Calculations on Hf3Cu4SiGe (P-6, no. 174) with rSCAN (remark: doubtful: it includes the strain energy of another functional's geometry) yield a formation energy referenced to the P-62m phases of Hf3Cu4Si2 and Hf3Cu4Ge2 of -1.162 meV/atom.